First-principles data

We ran LDA (VWN) on AlHgSc6C2 (space group P4/mmm) (-1.5% biaxial strain in the (001) plane) and found that its electronic density of states near the Fermi level (within about 0.2 eV) is 0.698 states/eV per atom. When Co2InSb (space group P-6m2) is calculated with r2SCAN, the electronic density of states near the Fermi level (within about 0.2 eV) is 0.542 states/eV per atom, the mean magnitude of the group velocity on the Fermi surface is 5.309 10⁵ m/s, the near-EF spin polarization is -14.17 % and the maximum site-projected spin moment is 1.282 μ_B. When BiSc2InN4 (space group P4/mmm) is calculated with r2SCAN, the electronic density of states near the Fermi level (within about 0.2 eV) is 0.114 states/eV per atom. We ran PBEsol on MnFePt6 (space group P4/mmm) and found that its electronic density of states near the Fermi level (within about 0.2 eV) is 0.827 states/eV per atom, its near-EF spin polarization is 1.14 % and its maximum site-projected spin moment is 3.741 μ_B.